DFT results

Crystal & Symmetry & Method & ion-clamped dielectric constant (r²SCAN) & experiment \\
\hline
Sn4TeS3 & P-1 & r2SCAN & 14.80 & - \\
sodium lithium telluride NaLiTe & Pnma & r2SCAN & 4.91 & - \\
barium copper oxide BaCu2O2 & I4_1/amd & r2SCAN & 5.60 & - \\
ilmenite-type TiMgO3 & - & r2SCAN & 4.38 & - \\
AlZnAsS & Pmn2_1 & r2SCAN & 6.79 & - \\
β-InSe & - & r2SCAN & 7.34 & electronic permittivity = 6.7 (β, in the basal plane, 298 K, Lorentz oscillator reflectance fit) \\
cesium gallium sulfide CsGaS3 & P2_1/c & r2SCAN & 3.70 & - \\
GaAlSb2 & R3m & r2SCAN & 12.51 & - \\